Computed values

a-InGaZnO (In:Ga:Zn = 10:1:1), O atom (bonded to 3 In; 2.32 Å from the defect) at interstitial H (charge -1; as a hydroxyl; nearest metals In at 2.6 Å, Ga at 2.6 Å, Ga at 2.8 Å, In at 2.8 Å and In at 3.1 Å) by LAK on r2SCAN geometries (remark: such values missed their lab check; a learned potential made the glass; it may ionize in a larger cell; metals trap two of the electrons, and in HSE06 such forms are almost never as stable as charge +1; includes a lasting rearrangement of the glass; the sign means little, as η is near 1) → NQCC C_Q for ¹⁷O -3.73 MHz
a-InGaZnO (In:Ga:Zn = 2:1:3), O atom (bonded to 4 Zn at 1.94 to 1.97 Å), defect-free, melt-quenched sample 1 by r2SCAN with semicore states (remark: such values missed their lab check; a learned potential made the glass) → NQCC C_Q for ¹⁷O -1.68 MHz
amorphous Ga-Zn mixed oxide with a molar Ga-to-Zn ratio of 2:1, O atom (bonded to 2 Ga at 1.76 to 1.80 Å), defect-free, melt-quenched sample 1 by DFT-r2SCAN (remark: such values missed their lab check; a learned potential made the glass) → NQCC C_Q for ¹⁷O 4.91 MHz, EFG tensor asymmetry 0.70
amorphous In-Ga mixed oxide with a molar In-to-Ga ratio of 3:1, O atom (bonded to 1 In and 2 Ga at 1.84 to 2.16 Å), defect-free, melt-quenched sample 2 by HSE06 on r2SCAN geometries (remark: such values missed their lab check; a learned potential made the glass) → NQCC C_Q for ¹⁷O 5.52 MHz
amorphous In-Ga-Zn oxide (In:Ga:Zn = 2:1:1), O atom (bonded to 3 In and 1 Zn; 3.17 Å from the defect) at an O vacancy (charge 0; the missing O was bonded to 3 In and 1 Zn; nearest metals In at 1.8 Å, In at 2.0 Å, Zn at 2.1 Å, In at 2.6 Å and Ga at 3.3 Å) by LAK on r2SCAN geometries (remark: such values missed their lab check; a learned potential made the glass) → NQCC C_Q for ¹⁷O 1.93 MHz
amorphous Ga-Zn mixed oxide with a molar Ga-to-Zn ratio of 1:1, O atom (bonded to 1 Ga and 3 Zn; 3.44 Å from the defect) at interstitial H (charge -1; as a hydroxyl; nearest metals Ga at 2.2 Å, Ga at 2.4 Å, Zn at 2.4 Å, Zn at 2.6 Å and Zn at 2.7 Å) by DFT-r2SCAN (remark: such values missed their lab check; a learned potential made the glass; metals trap two of the electrons, and in HSE06 such forms are almost never as stable as charge +1; includes a lasting rearrangement of the glass; the sign means little, as η is near 1) → NQCC C_Q for ¹⁷O 2.24 MHz, EFG tensor asymmetry 0.96
a-InGaZnO (In:Ga:Zn = 3:1:1), O atom (bonded to 2 In and 1 Ga; 2.74 Å from the defect) at an O vacancy holding one H (charge +1; as H on metal; the missing O was bonded to 3 In and 1 Ga; nearest metals Ga at 2.0 Å, In at 2.3 Å, In at 2.4 Å, In at 2.5 Å and In at 2.9 Å) by DFT-r2SCAN (remark: such values missed their lab check; a learned potential made the glass) → NQCC C_Q for ¹⁷O 3.79 MHz, EFG tensor asymmetry 0.24
amorphous In-Zn mixed oxide with a molar In-to-Zn ratio of 1:5, O atom (bonded to 4 Zn; 3.88 Å from the defect) at interstitial H (charge -1; as a hydroxyl; nearest metals Zn at 2.3 Å, Zn at 2.3 Å, In at 2.5 Å, Zn at 2.6 Å and Zn at 2.6 Å) by HSE06 on r2SCAN geometries (remark: such values missed their lab check; a learned potential made the glass; it may ionize in a larger cell; metals trap two of the electrons, and in HSE06 such forms are almost never as stable as charge +1; includes a lasting rearrangement of the glass) → NQCC C_Q for ¹⁷O 2.93 MHz
a-InGaZnO (In:Ga:Zn = 4:2:3), O atom (bonded to 1 In, 1 Ga and 2 Zn; 2.99 Å from the defect) at interstitial H (charge +1; as a hydroxyl; nearest metals Zn at 2.5 Å, Zn at 2.5 Å, In at 2.5 Å, Ga at 2.8 Å and Ga at 2.8 Å) by HSE06 on r2SCAN geometries (remark: such values missed their lab check; a learned potential made the glass) → NQCC C_Q for ¹⁷O 0.20 MHz
amorphous In-Ga mixed oxide with a molar In-to-Ga ratio of 1:5, O atom (neighbours Ga at 1.86 Å (which has 5 O), Ga at 1.93 Å (4 O), In at 2.07 Å (6 O); 3.8 Å from the defect) at an O vacancy holding two H (charge 0; as two H on metals; the missing O was bonded to 3 Ga; nearest metals Ga at 2.0 Å, Ga at 2.0 Å, Ga at 2.5 Å, Ga at 3.2 Å and Ga at 3.6 Å) by HSE06 on r2SCAN geometries (remark: such values missed their lab check; a learned potential made the glass) → NQCC C_Q for ¹⁷O 4.99 MHz, EFG tensor asymmetry 0.34
amorphous In-Ga mixed oxide with a molar In-to-Ga ratio of 1:1, O atom (bonded to 3 In and 1 Ga at 1.93 to 2.25 Å), defect-free, melt-quenched sample 3 by DFT-r2SCAN (remark: such values missed their lab check; a learned potential made the glass) → NQCC C_Q for ¹⁷O 2.57 MHz, EFG tensor asymmetry 0.54
amorphous InGaZnO4 quenched at 3 K/ps, O atom (bonded to 2 In and 1 Ga; 3.31 Å from the defect) at an O vacancy holding one H (charge +1; as H on metal; the missing O was bonded to 2 Ga and 1 Zn; nearest metals Ga at 1.7 Å, Zn at 1.8 Å, Ga at 2.1 Å, Zn at 3.6 Å and In at 3.6 Å) by HSE06 on r2SCAN geometries (remark: such values missed their lab check; a learned potential made the glass; includes a lasting rearrangement of the glass) → NQCC C_Q for ¹⁷O 3.69 MHz
amorphous In-Ga mixed oxide with a molar In-to-Ga ratio of 1:2, O atom (bonded to 2 In and 2 Ga; 3.23 Å from the defect) at interstitial H (charge -1; as H on metal; nearest metals In at 1.8 Å, In at 2.0 Å, Ga at 2.8 Å, In at 3.0 Å and In at 3.6 Å) by DFT-r2SCAN (remark: such values missed their lab check; a learned potential made the glass; usually not the lowest form at this charge; includes a lasting rearrangement of the glass) → NQCC C_Q for ¹⁷O 2.88 MHz, EFG tensor asymmetry 0.50
amorphous Ga-Zn mixed oxide with a molar Ga-to-Zn ratio of 5:1, O atom (bonded to 3 Ga at 1.79 to 2.22 Å), defect-free, melt-quenched sample 1 by DFT-r2SCAN (remark: such values missed their lab check; a learned potential made the glass) → NQCC C_Q for ¹⁷O -5.42 MHz, EFG tensor asymmetry 0.70
amorphous Ga2O3, O atom (bonded to 3 Ga at 1.80 to 1.98 Å), defect-free, quenched sample 3 by r2SCAN with semicore states (remark: such values missed their lab check; a learned potential made the glass) → NQCC C_Q for ¹⁷O 4.83 MHz
a-InGaZnO (In:Ga:Zn = 1:1:4), O atom (bonded to 1 Ga and 3 Zn at 1.85 to 2.10 Å) (the lower in coupling of 2 such), defect-free, melt-quenched sample 1 by HSE06 on r2SCAN geometries (remark: such values missed their lab check; a learned potential made the glass) → NQCC C_Q for ¹⁷O -2.09 MHz
a-InGaZnO (In:Ga:Zn = 1:3:2), O atom (bonded to 3 Ga at 1.80 to 1.93 Å), defect-free, melt-quenched sample 7 by r2SCAN with semicore states (remark: such values missed their lab check; a learned potential made the glass) → NQCC C_Q for ¹⁷O 4.97 MHz
amorphous In2O3, O atom (bonded to 3 In; 3.28 Å from the defect) at an O vacancy (charge 0; the missing O was bonded to 3 In; nearest metals In at 1.8 Å, In at 1.8 Å, In at 2.5 Å, In at 3.4 Å and In at 3.7 Å) by HSE06 on r2SCAN geometries (remark: such values missed their lab check; a learned potential made the glass) → NQCC C_Q for ¹⁷O 4.49 MHz
a-InGaZnO (In:Ga:Zn = 1:3:6), O atom (bonded to 2 In, 1 Ga and 1 Zn at 1.95 to 2.27 Å), defect-free, melt-quenched sample 2 by LAK on r2SCAN geometries (remark: such values missed their lab check; a learned potential made the glass) → NQCC C_Q for ¹⁷O 2.23 MHz
a-InGaZnO (In:Ga:Zn = 2:1:2), O atom (bonded to 2 In and 1 Zn; 3.93 Å from the defect) at interstitial H (charge -1; as a hydroxyl; nearest metals Zn at 2.4 Å, In at 2.5 Å, Zn at 2.7 Å, Zn at 2.7 Å and In at 2.9 Å) by LAK on r2SCAN geometries (remark: such values missed their lab check; a learned potential made the glass; metals trap two of the electrons, and in HSE06 such forms are almost never as stable as charge +1; includes a lasting rearrangement of the glass) → NQCC C_Q for ¹⁷O 5.86 MHz
a-InGaZnO (In:Ga:Zn = 5:1:6), O atom (bonded to 3 Zn; 2.78 Å from the defect) at an O vacancy (charge 0; the missing O was bonded to 2 In and 2 Zn; nearest metals In at 1.6 Å, Zn at 1.8 Å, Zn at 2.1 Å, In at 2.3 Å and Ga at 3.7 Å) by HSE06 on r2SCAN geometries (remark: such values missed their lab check; a learned potential made the glass; the sign means little, as η is near 1) → NQCC C_Q for ¹⁷O -3.05 MHz
a-InGaZnO (In:Ga:Zn = 1:4:1), O atom (bonded to 1 In and 2 Ga at 1.96 to 2.22 Å), defect-free, melt-quenched sample 1 by LAK on r2SCAN geometries (remark: such values missed their lab check; a learned potential made the glass) → NQCC C_Q for ¹⁷O 4.03 MHz
amorphous In-Ga-Zn oxide (In:Ga:Zn = 5:1:3), O atom (bonded to 3 In; 2.99 Å from the defect) at interstitial H (charge +1; as a hydroxyl; nearest metals In at 2.5 Å, In at 2.7 Å, Zn at 2.8 Å, In at 2.9 Å and In at 3.0 Å) by DFT-r2SCAN (remark: such values missed their lab check; a learned potential made the glass; the sign means little, as η is near 1) → NQCC C_Q for ¹⁷O -3.06 MHz, EFG tensor asymmetry 0.92
a-InGaZnO (In:Ga:Zn = 2:3:1), O atom (bonded to 2 In and 1 Ga; 3.78 Å from the defect) at interstitial H (charge +1; as a hydroxyl; nearest metals Ga at 2.4 Å, In at 2.4 Å, Zn at 2.5 Å, Ga at 2.6 Å and Ga at 2.9 Å) by DFT-r2SCAN (remark: such values missed their lab check; a learned potential made the glass; the sign means little, as η is near 1) → NQCC C_Q for ¹⁷O 4.30 MHz, EFG tensor asymmetry 0.94
amorphous Ga-Zn mixed oxide with a molar Ga-to-Zn ratio of 1:2, O atom (bonded to 3 Ga; 3.18 Å from the defect) at an O vacancy holding one H (charge +1; as H on metal; the missing O was bonded to 2 Ga and 1 Zn; nearest metals Ga at 1.7 Å, Zn at 2.9 Å, Ga at 3.0 Å, Zn at 3.4 Å and Zn at 3.4 Å) by LAK on r2SCAN geometries (remark: such values missed their lab check; a learned potential made the glass) → NQCC C_Q for ¹⁷O 4.06 MHz
amorphous In-Zn mixed oxide with a molar In-to-Zn ratio of 1:1, O atom (bonded to 2 In and 2 Zn at 1.95 to 2.17 Å), defect-free, melt-quenched sample 2 by LAK on r2SCAN geometries (remark: such values missed their lab check; a learned potential made the glass) → NQCC C_Q for ¹⁷O 1.73 MHz